Calculations on a Sb atom occupying a S lattice site in Ga4TeSe2S (P3m1) (substituted fraction x = 1/4) with PET-OMat-S (machine-learned potential) (remark: doubtful: it includes the strain energy of another functional's geometry) yield a substitution energy of 1.51 eV.